compound & symmetry & functional & remark & average of the 4 shortest interatomic distances from the Zn site [angstrom] \\
\hline
Ag$_{2}$ZnGeSe$_{2}$Te$_{2}$ & C2 & r2SCAN meta-GGA & - & 2.589 \\
yttrium zinc silicide Y$_{2}$ZnSi$_{2}$ & Immm & r2SCAN meta-GGA & doubtful: two programs disagree under PBEsol & 2.609 \\
Cu$_{4}$Zn$_{2}$SiGeS$_{8}$ & Pm & HSE06 hybrid DFT & - & 2.363 \\